clean Mo(110), surface Mo atom (bonded to 10 Mo, and to N of the adsorbate; 0.2 Å above the adsorbate-free surface's top heavy atom; one of 3 alike) beside intact adsorbed HfCp(NMe2)3, at a coverage of 0.89/nm² by PBEsol ΔSCF on r²SCAN+rVV10 geometries (remark: its lab check passed, but had no case like this) -> core-level Mo 3d5/2 binding energy (from the Fermi level, calibrated to one measured line) 227.84 eV, core-level Mo 3d5/2 binding-energy shift (relative to the substrate's own line) -0.05 eV